Computed values

Task: estimate the r²SCAN+rVV10 result for CdSe2 [P-421m].
Answer: net magnetic moment μ 0.0 μB per atom

Q: What does r²SCAN give for Be3Cu2Rh [P4/mmm]?
A: The cell volume per atom is 10 A^3/atom.